* ZrHf3N4 (R-3m, rhombohedral), in the ZrTi3N4 lattice: DFT-PBE density of states N(E) averaged over approximately EF ± 0.2 eV 0.262 states/eV per atom
* GaBBi2 (P3m1, trigonal), biaxially strained by -0.8% in the (0001) plane: PBEsol+D3(BJ) density of states N(E) averaged over approximately EF ± 0.2 eV 0.232 states/eV per atom